First-principles data

crystal & symmetry & case & theory & remark & result \\
\hline
a bilayer of PtSSe (S-Pt-Se from the bottom) on PtSSe (Se-Pt-S from the bottom) sliding from AcB CaB to AcB AbC stacking & - & sites lettered from the bottom, anions in capitals & rev-vdW-DF2 & not checked against measurements & lattice constant a (taken from the isolated layer and kept fixed) 3.628 Å; change in the electrostatic potential rise from the vacuum below to the vacuum above 199.1 mV; switchable 2D polarization (half the absolute change in out-of-plane dipole moment per unit area) 0.881 pC/m; 2D elastic stiffness c$_{11}$ (single layer) 76.7 N/m; 2D elastic stiffness c$_{12}$ (single layer) 20.9 N/m \\
freestanding (010)-oriented monoclinic ZrO$_2$ (P21/c) thin film with a thickness of 6 cation layers & - & H$_2$O coverage of 2 per 27 Å² on each side & HSE06 on r²SCAN+rVV10 geometries & this method missed its lab check; sensitive to the arrangement of H; the k-mesh can miss a band edge & ionisation energy from the bulk band edge (mean of both faces) 6.80 eV \\
fluorinated monoclinic HfO$_2$($\bar{1}$11) surface with 18.3 F atoms per nm² & - & one impact of a neutral 50 eV Ar atom, perpendicular impact 0.1 Å from the topmost atom (F), trajectory 0.08 Å from F at +1.8 Å relative to the top and 0.69 Å from Hf at the top, substrate T = 0 K & RPBE on r²SCAN geometries & not checked against measurements; one trajectory, not a mean & net energy change of the relaxed slab plus any departed species at rest, relative to the pristine slab and the free projectile 7.30 eV \\
combined attack of HF and H$_3$O⁺ on a Si(OH)$_3$-GeH$_3$ cluster representing SiGe with Si–Ge bond rupture in aqueous medium & - & microsolvated by 3 additional H2O, c(preassociated etchant) = 1 mol/L, associative path & ωB97M-V/SMD//B3LYP-D4 & this method missed its lab check; the change with temperature is unreliable; ωB97M-V's barriers for Ge and SiGe are far above those from measured etch rates & activation free energy at 80 °C (largest rise from the reactants or any earlier minimum) 83.6 kJ/mol; log10(k$_{Eyring}$/s⁻¹) per bond at 80 °C with 1 mol/L pre-associated etchant 0.5 \\
N$_2$ interstitial in amorphous Ga-Zn oxide with a cation ratio of Ga:Zn = 1:2 & - & average over sites adjacent to voids & HSE06 & a learned potential made the glass; not checked against measurements; a lower hop is often missed; one hop doesn't show how mobile it is & smallest site-to-site hopping barrier of N$_2$ (one hop, charge 0) 1.62 eV \\
slab of Ge(110) whose top-layer atoms are each capped with one H & - & etch step (*Ge)(*GeH)GeI2 + HI(g) → (*Ge)GeI3 + *GeH2 (HI breaking the Ge-Ge chain bond; once the site has reacted with 1 HI), 1.36 nm² slab model & HSE06-D3(BJ)//r²SCAN+rVV10 & its k-points omit Γ, so the gap may be too wide; other bonds change too; the saddle covers only a later part of the step & calculated HOMO–LUMO gap of the thin slab at the transition state, including surface states 0.92 eV \\
amorphous multicomponent oxide with In, Ga and Zn cations in a mole ratio of 4:1:1 & - & O atom (neighbours Ga at 1.87 Å (which has 4 O), Ga at 1.98 Å (4 O), Zn at 2.05 Å (3 O), In at 2.18 Å (5 O); 2.54 Å from the defect) at an O vacancy (charge 0; the missing O was bonded to 2 In, 1 Ga and 1 Zn; nearest metals Zn at 1.7 Å, Ga at 1.7 Å, In at 2.4 Å, In at 2.4 Å and Ga at 3.3 Å) & LAK on r²SCAN geometries & such values missed their lab check; a learned potential made the glass & NQCC C_Q for ¹⁷O 2.01 MHz; asymmetry η$_Q$ of the quadrupole coupling tensor 0.59 \\
product complex of the gas-phase silylation Sc(acac)3 + SiH4 → Sc(SiH3)(acac)2 + Hacac & - & singlet; Hacac: acetylacetone (enol), acac: acetylacetonate & ωB97X-D3(BJ) & - & Sc–O separation for the bond that undergoes scission in the reaction 2.19 Å; scandium-oxygen bond order from Mayer analysis for the bond that the reaction breaks 0.26; H–Si separation for the bond that undergoes scission in the reaction 3.57 Å; hydrogen-silicon bond order from Mayer analysis for the bond that the reaction breaks 0.00; distance between the Sc and Si atoms that become bonded in the reaction 2.76 Å; Mayer bond order (MBO) of the Sc–Si bond created during the reaction 0.79 \\
Ga_Si near the a-SiO$_2$/a-InGaZnO$_4$ interface & - & at a depth of 1.9 Å in amorphous SiO$_2$ from interface 1, 4-fold coordinated by O & r²SCAN & one site in one model; shallow levels aren't counted & stable charge state at the VBM of amorphous InGaZnO$_4$ 0.00 e; stable charge state with the Fermi level at the conduction band minimum of a-InGaZnO$_4$ -1 e \\
adsorbate-free Pt (111) facet & - & Xe atom (bonded to Pt of the surface) of reacted XeF2 (split into Xe (on Pt) and 2 × F (on Pt)), coverage = 0.94/nm2 & r²SCAN ΔSCF on r²SCAN+rVV10 geometries & its lab check passed, but had no case like this; other products may be lower & Xe 3d5/2 core-level binding energy relative to E$_F$ (calibrated against one experimental peak) 668.70 eV \\
tetragonal TiSrO$_3$ & - & fluorine atom occupying an oxygen lattice site neighboring an aluminum atom occupying a titanium lattice site, charge +1, spin 1/2, on the O site with 4 Sr and 2 Ti at a mean 2.49 Å, about C1 symmetry, nucleus: Al with 5 O at 1.87 to 1.88 Å and 1 F at 2.00 Å, part of the defect, 1.87 Å from the atom with the most spin & r²SCAN on HSE06 geometries & some of the distortion may be the host's own; the isotropic part lacks core polarization & isotropic component of the aluminum-27 hyperfine interaction -23.4 MHz; ²⁷Al anisotropic hyperfine constant b (A∥ = a + 2b) -0.54 MHz \\
ordered Sc$_{0.125}$Al$_{0.875}$N & Cm & iridium atom occupying an aluminum lattice site, alloy with ordered site occupancy, 2a crystallographic site with 4 adjacent nitrogen atoms, 1.91 Å away on average & r²SCAN & the spin is unsure & m$_{loc}$(Ir), q = +3, PAW-sphere projection 0.42 μ_B; m$_{loc}$(Ir), q = +1, PAW-sphere projection 0.52 μ_B; m$_{loc}$(Ir), q = -2, PAW-sphere projection 1.15 μ_B; m$_{loc}$(Ir), q = -3, PAW-sphere projection 0.53 μ_B \\
Si$_3$N$_4$(10$\bar{1}$0) (β phase, clean surface + 1.5 adsorbed HBr per nm²) & - & reaction HBr(g) → HBr(surface, split or whole), A = 1.32 nm² per surface cell & rev-vdW-DF2//r²SCAN+rVV10 & not checked against measurements; a rebuilt layer, which a real surface needn't reach & mean differential reaction energy over the range from zero to this coverage -4.03 eV; average reaction energy from 0.8 per nm² to this coverage -4.14 eV \\
the reaction SiH4* → SiH3* + H* on Si-terminated IrSi(011) (axes b < a < c) precovered with 8.9 Cl per nm² & - & 1.57 nm² cell & rev-vdW-DF2 & not checked against measurements & reaction energy with each species adsorbed separately -1.58 eV \\
amorphous multicomponent oxide with In, Ga and Zn cations in a mole ratio of 2:1:3 & - & O atom (neighbours Zn at 1.94 Å (which has 4 O), Zn at 1.94 Å (5 O), Zn at 2.10 Å (4 O), In at 2.19 Å (6 O)), sample 6, generated by quenching, no defect introduced, smeared by 1 eV, energy axis anchored to the peak position measured for ZnO & r²SCAN with half a core hole & not checked against measurements; a learned potential made the glass & O K-edge XAS peak cross-section (1st of 4 peaks) 0.81 Mb; O K-edge XAS peak cross-section (peak 2 of 4) 1.12 Mb; maximum cross-section of the 3rd of 4 peaks in the O K-edge absorption spectrum 1.07 Mb; σ$_{peak}$ (O K-edge, peak 4 of 4) 0.57 Mb \\
the gas-phase insertion CrO2Cl2 + SiF2 → CrO2(SiClF2)Cl & - & - & transition-state theory with Eckart tunneling on CCSD(T)//ωB97X-D3(BJ) & the same calculation in ωB97M-V missed its lab check on rates; may be far slower at low pressure; its basis overbinds saddles with such heavy atoms, so the barrier is probably too low & log₁₀ of the second-order rate constant (cm³ molecule⁻¹ s⁻¹) in the infinite-pressure limit at 100 °C -16.5; log₁₀ of the second-order rate constant (cm³ molecule⁻¹ s⁻¹) in the infinite-pressure limit at 200 °C -16.0; log₁₀ of the second-order rate constant (cm³ molecule⁻¹ s⁻¹) in the infinite-pressure limit at 300 °C -15.7; log₁₀ of the second-order rate constant (cm³ molecule⁻¹ s⁻¹) in the infinite-pressure limit at 400 °C -15.4 \\